According to r²SCAN, an In atom (bonded to 5 O; 3.95 Å from the defect) at interstitial H (charge -1; as a hydroxyl; nearest metals Ga at 2.4 Å, Zn at 2.8 Å, In at 2.9 Å, Ga at 3.0 Å and Ga at 3.2 Å) in low-density a-InGaZnO₄ model with ρ = 5.24 g·cm⁻³ (remark: not checked against measurements; a learned potential made the glass; it may ionize in a larger cell; metals trap two of the electrons, and in HSE06 such forms are almost never as stable as charge +1; includes a lasting rearrangement of the glass; without the cell's charged background, about 0.2 eV higher per unit of positive charge; with the core hole its sign may differ) has an initial-state In 1s core-level binding energy shift relative to the In average in the defect-free film of 0.51 eV and an initial-state chemical shift of the In 1s XPS binding energy from the same atom's defect-free value of 0.07 eV.
According to ωB97X-D3(BJ), gaseous MoOS2⁺ (doublet, rearranged, cation of: oxodisulfidomolybdenum) has a zero point energy (ZPE) of 0.172 eV.